Calculated properties

| Formula | Space group | Functional | Nearest neighbours (Mg–Ag) [Å] | Nearest neighbours (Ba–Ag) [Å] |
|---|---|---|---|---|
| Ag2 Ba1 Mg4 | R-3m, no. 166 | r2SCAN meta-GGA | 2.74 | 3.74 |